Calculated properties

crystal & case & method & remark & result \\
\hline
inward transport of atomic oxygen at the Mo3Si (110) facet terminated by silicon & weakest-bound atom of a 10.3 atoms/nm² O adlayer (7 per supercell), from its preferred adsorption site to its preferred subsurface site in the top 2.15 Å, others still adsorbed & BEEF-vdW + harmonic transition-state theory on rescaled rev-vdW-DF2 geometries and vibrations & not checked against measurements & log10 of the rate constant in s⁻¹ (200 °C) -9.4; log10 of the rate constant in s⁻¹ (300 °C) -5.5; log10 of the rate constant in s⁻¹ (400 °C) -2.8 \\
gas-phase dissociative electron attachment e⁻ + Cr(CO)4(SMe2) → Cr(CO)4⁻ + Me2S & - & PBE0-D3(BJ)//ωB97X-D3(BJ) & not checked against measurements & thermochemical threshold energy at 0 K -0.24 eV \\